Calculated properties

DFT (r2SCAN) predicts that VCo3Be2 (space group Cmcm) has a shear modulus of elasticity of 141 GPa and a Young's modulus E of 351 GPa.
DFT (r2SCAN) predicts that tetragonal BaMn4F12 (space group P4/mmm, No. 123) has a shear modulus of elasticity of 30 GPa and a Young's modulus E of 81 GPa.
DFT (r2SCAN) predicts that orthorhombic ordered Mg0.25Zn0.75Se (space group Pmn2_1, No. 31) has a shear modulus of elasticity of 25 GPa and a Young's modulus E of 66 GPa.
r²SCAN+U predicts that rhombohedral Ba6Ni3ScHfRuO18 (space group R3m, No. 160) has a shear modulus of elasticity of 76 GPa and a Young's modulus E of 194 GPa.
Measurements on TiNiSn (F-43m) find a shear modulus of 67.5 GPa (half-Heusler, isotropic polycrystal, printed as c44, RUS) and a Young's modulus of 171.6 GPa (half-Heusler, polycrystal, hot-pressed, RUS). DFT (r2SCAN) gives half-Heusler TiNiSn (space group F-43m) a shear modulus of elasticity of 77 GPa and a Young's modulus E of 194 GPa.
DFT (r2SCAN) predicts that BaB3C2N (space group C2/c) has a shear modulus of elasticity of 60 GPa and a Young's modulus E of 153 GPa.
DFT (r2SCAN) predicts that rhombohedral MgFeCo2 (space group R3m, No. 160) has a shear modulus of elasticity of 56 GPa and a Young's modulus E of 147 GPa.
DFT (r2SCAN) gives orthorhombic Sc2ZrO (space group Cmmm, No. 65) a shear modulus of elasticity of 59 GPa and a Young's modulus E of 149 GPa.
r²SCAN+rVV10 predicts that trigonal ScZnPS (space group P3m1, No. 156) has a shear modulus of elasticity of 46 GPa and a Young's modulus E of 117 GPa.
DFT (PBEsol) gives KSr5Ti4V2N12 (space group P4mm) a shear modulus of elasticity of 51 GPa and a Young's modulus E of 135 GPa.
DFT (r2SCAN) predicts that Fe5ZnN2 (space group Cmmm) has a shear modulus of elasticity of 84 GPa and a Young's modulus E of 219 GPa.
DFT (r2SCAN) predicts that zircon-type YAsO4 (space group I4_1/amd, No. 141) has a shear modulus of elasticity of 60 GPa and a Young's modulus E of 156 GPa.
DFT (r2SCAN) gives hexagonal ScNbVMn3 (space group P6_3mc, No. 186) a shear modulus of elasticity of 65 GPa and a Young's modulus E of 136 GPa.
DFT (r2SCAN) gives cubic CdPo (space group F-43m, No. 216) a shear modulus of elasticity of 11 GPa and a Young's modulus E of 31 GPa.
DFT (r2SCAN) predicts that monoclinic ordered Ta0.5Nb0.5Os3Ir (space group C2, No. 5) has a shear modulus of elasticity of 197 GPa and a Young's modulus E of 499 GPa.
r²SCAN+U gives monoclinic CuScF6 (space group Cm, No. 8) a shear modulus of elasticity of 35 GPa and a Young's modulus E of 87 GPa.
r²SCAN+rVV10 gives tetragonal CsAgMoS4 (space group I-4, No. 82) a shear modulus of elasticity of 11 GPa and a Young's modulus E of 28 GPa.
DFT (r2SCAN) predicts that rhombohedral Ti4Mn4Al (space group R-3, No. 148) has a shear modulus of elasticity of 51 GPa and a Young's modulus E of 118 GPa.
DFT (r2SCAN) predicts that trigonal MgMnVO3 (space group P3m1, No. 156) has a shear modulus of elasticity of 86 GPa and a Young's modulus E of 222 GPa.
r²SCAN+U gives tetragonal V2O(PO4) a shear modulus of elasticity of 93 GPa and a Young's modulus E of 236 GPa.
r²SCAN+U gives cubic Cu3Ti2Ru2O12 (space group Pn-3, No. 201) a shear modulus of elasticity of 114 GPa and a Young's modulus E of 294 GPa.
DFT (r2SCAN) gives CuPt-ordered In0.5Ga0.5P a shear modulus of elasticity of 43 GPa and a Young's modulus E of 108 GPa.
DFT (r2SCAN) predicts that triclinic CuZn3Ti4N8 (space group P1, No. 1) has a shear modulus of elasticity of 51 GPa and a Young's modulus E of 139 GPa.
DFT (r2SCAN) gives LiMn2Al (space group Fm-3m) a shear modulus of elasticity of 55 GPa and a Young's modulus E of 128 GPa.